DFT results

With HSE06, we obtain for an adatom of O on free-standing monolayer GaTe a stable charge state at midgap Fermi level of 0.00 e and a sole stable charge state of 0.00 e. Calculations on CoZn13 [C2/m] (r2SCAN structure, axes c < b < a) with PBEsol yield a ρλ (constant λ, from direction-averaged σ) of 17.0 ×10⁻¹⁶ Ω m².